Computed values

Crystal & Symmetry & Functional & Mean distance from Cu to its 2 nearest neighbours [Å] \\
\hline
Cr2Cu2SbS6 & C2/m & r2SCAN meta-GGA & 2.118 \\